First-principles data

We ran r2SCAN on HSE06 geometries on the H–H complex (Hᵢ–Hᵢ) in zinc-blende BN (charge +1, spin 1/2, about C3v symmetry, nucleus: B with 4 N at 1.51 to 1.61 Å and 1 H at 1.57 Å, 1.57 Å from the atom with the most spin, mean of 3 alike) (remark: this charge is never the stable one) and found that its CQ(¹¹B) is -0.73 MHz and its site spin magnetisation (Voronoi-cell integration) is 0.006 electrons.